an extra Ni atom in amorphous Y2Si2O7, charge -1, Fermi level at mid-gap, mean over cells' lowest sites; HSE06 on r2SCAN geometries (remark: not checked against measurements; a learned potential made the glass); solution energy with a gas-phase Ni atom as reference: -0.53 eV
the gas-phase ion-pair formation e⁻ + W(CO)4(NCMe) → W(CO)3(NCMe)⁻ (rearranged) + CO⁺ + e⁻, NCMe: acetonitrile; ωB97M-V//ωB97X-D3(BJ) (remark: not checked against measurements); E_th (thermochemical, 0 K): 13.97 eV
reaction SiHF2(SiH3) + S(O)2(OH)(OOH) → H2SO4 + SiF2(OH)(SiH3) in aqueous solution, in pure water, 1 M undissociated molecules, continuum solvation only; r2SCAN-D4/SMD//B3LYP-D4 (remark: checked against only a few measurements); change in Gibbs energy on reaction at 25 °C: -466.7 kJ/mol
h-BN in P6_3/mmc, boron-on-nitrogen antisite defect (B_N), total spin moment of 0 μB in the 0 charge state and 1 μB in the -1 charge state; r2SCAN (remark: such values missed their lab check); reorganization energy in charge state 0, from the optimized geometry of charge state -1: 0.39 eV; S (q = 0, from the q = -1 geometry): 7.1; accepting-mode phonon energy ħΩ for charge state 0, along the 0/-1 configuration coordinate: 42 meV; reorganization energy in charge state -1, from the optimized geometry of charge state 0: 0.37 eV; S (q = -1, from the q = 0 geometry): 7.0; accepting-mode phonon energy ħΩ for charge state -1, along the 0/-1 configuration coordinate: 39 meV
RhAl in Pm-3m, vacancy-mediated gallium diffusion, occupying the Al lattice site, associated with a missing Al atom; PBEsol on r2SCAN geometries (remark: not checked against measurements); solute–vacancy binding energy (positive = attractive): 0.11 eV
Ga-Zn-O in the amorphous phase (Ga:Zn at. ratio 1:1), O atom (bonded to 2 Ga and 1 Zn; 3.49 Å from the defect) at interstitial H (charge -1; as H on metal; nearest metals Zn at 1.7 Å, Zn at 1.8 Å, Ga at 3.0 Å, Ga at 3.1 Å and Ga at 3.1 Å); r2SCAN (remark: such values missed their lab check; a learned potential made the glass; usually not the lowest form at this charge); nuclear quadrupole coupling constant C_Q of ¹⁷O: 5.30 MHz; EFG asymmetry parameter η: 0.40
CuAl in C2/m, interstitial N next to a vacancy of Cu, vacancy on the 4i Cu site whose nearest neighbor is Al at 2.49 Å, cell with β = 125°; LAK + defect scattering theory (remark: not checked against measurements); Δρ_0,avg/c in the dilute limit: 22.9 μΩ cm per at.%
initially bare Rh(100), after adsorbing 13.9 Br per nm², 1.15 nm² cell; rev-vdW-DF2//r2SCAN+rVV10 (remark: a rebuilt layer, which a real surface needn't reach; its electronic state is in doubt; r2SCAN+rVV10 missed its lab check on level shifts); Φ: 5.64 eV; Δφ vs. the unmodified surface: 0.26 eV
In-Ga-O in the amorphous phase (In:Ga at. ratio 1:2), O atom (bonded to 2 In and 2 Ga; 3.85 Å from the defect) at interstitial H (charge +1; as a hydroxyl; nearest metals Ga at 2.4 Å, Ga at 2.5 Å, In at 2.6 Å, Ga at 2.9 Å and In at 3.3 Å); r2SCAN (remark: such values missed their lab check; a learned potential made the glass; includes a lasting rearrangement of the glass); nuclear quadrupole coupling constant C_Q of ¹⁷O: -2.41 MHz; EFG asymmetry parameter η: 0.85
amorphous In-Zn oxide (In:Zn = 2:1), O atom (neighbours In at 2.07 Å (which has 5 O), In at 2.13 Å (6 O), In at 2.17 Å (5 O), In at 2.25 Å (5 O)), defect-free, quenched sample 6, 1 eV broadening, energy scale calibrated to ZnO's measured peak; LAK with a full core hole on r2SCAN geometries (remark: not checked against measurements; a learned potential made the glass); O K-edge absorption cross section at the 1st of 3 peaks: 0.97 Mb; σ_abs at O K-edge peak 2 of 3: 0.76 Mb; maximum cross-section of the 3rd of 3 peaks in the O K-edge absorption spectrum: 0.41 Mb
Mo(NH3)I2_ads → MoI2_ads + NH3_ads on Mo2N(001) (β phase, Mo/N surface termination); harmonic transition-state theory on rev-vdW-DF2 (remark: this method missed its lab check on barriers; the program warned about an electronic state; the barrier may be far too high, as the path may not begin at the reactant's lowest pose); log₁₀(k_−1/s⁻¹), reverse step, per site with θ = 1 for each reacting adsorbate, T = 300 °C: 6.4
a-InGaZnO (In:Ga:Zn = 5:1:6), Zn atom (with a share of the trapped electrons; neighbours O at 1.97, 2.01 and 2.16 Å; nearest metal In at 2.71 Å; 1.57 Å from the defect) at an O vacancy (charge 0; the missing O was bonded to 3 In and 1 Zn; nearest metals Zn at 1.6 Å, In at 2.1 Å, In at 2.3 Å, In at 2.8 Å and In at 2.9 Å); r2SCAN (remark: not checked against measurements; a learned potential made the glass; with the core hole its sign may differ); initial-state contribution to the Zn 1s binding energy shift from the average over Zn atoms in the defect-free film: 1.05 eV; initial-state chemical shift of the Zn 1s XPS binding energy from the same atom's defect-free value: 0.80 eV
diamond-cubic Ge, nitrogen–vacancy pair (N_Ge–V_Ge), at the measured lattice, charge -2, spin 1/2, about Cs symmetry, nucleus: Ge with 3 Ge at 2.48 to 2.53 Å, with the most spin, mean of 2 alike; PBEsol on HSE06 geometries (remark: probably depends on the cell's size; sensitive to the k-mesh); spin density integrated over the atom's Voronoi cell: 0.121 electrons
tetragonal GeO2, tungsten incorporated on the germanium sublattice (W_Ge), charge state +1, 1 unpaired electron, free-carrier scattering neglected, defect concentration 1×10²⁰ cm⁻³, directionally averaged; HSE06 (partly with r2SCAN force constants) + T-matrix and Boltzmann transport (remark: the same calculation in r2SCAN missed its lab check on dopants that give free carriers; leaves out scattering by the defect's spin or reorientation); κ_L (300 K, defect mass perturbation only): 40.8 W/(m·K)
bare Ga2O3(010) in its β phase, ordered monolayer of the sulfonic acid C4H10O3S (R-SO3H → RSO3* + H*, R = butyl, H* on a surface anion), areal density 2.91 nm⁻², 2-molecule supercell; rev-vdW-DF2 (remark: this kind of calculation missed its lab check; such changes were mostly too negative); coating-induced vacuum level shift without band bending: -0.48 eV
gaseous TiH2Cl2; ωB97X-D3(BJ); total dipole moment: 0.38 D